[r2SCAN on HSE06 geometries] wurtzite gallium nitride (P6_3mc), As replacing N adjacent to Ca replacing Ga (AsN–CaGa), charge +2, spin 1/2, about C1 symmetry, nucleus: Ga with 3 N at 1.91 to 1.93 Å and 1 As at 2.36 Å, 2.36 Å from the atom with the most spin: CQ(⁶⁹Ga) = 23.9 MHz, N↑ − N↓ in the atom's Voronoi cell = 0.028 electrons